Calculated properties

crystal; theory; shortest distance to an Ga atom at the transition state of the lowest-barrier hop [angstrom]; height above the topmost atom of the clean surface at the saddle point of the lowest-barrier hop [angstrom]; net Bader charge at the saddle point of the lowest-energy hopping path [e]; adatom spin moment magnitude (Hirshfeld) at the lowest-barrier hopping saddle point [Bohr magnetons]
one adsorbed N atom on the bare (110) surface of GaAs; r2SCAN+rVV10; 1.83; 0.37; -1.27; 0.09